Computed values

crystal; space group; case; theory; result
Hf₄MgN₂Te; P6̄m2; -; SevenNet-0 (machine-learned potential); B0 125 GPa
N₂O₈SrTi; C2/c; -1.2% isotropic strain within the (100) plane; hybrid DFT (HSE06); calculated electronic band gap 3.8 eV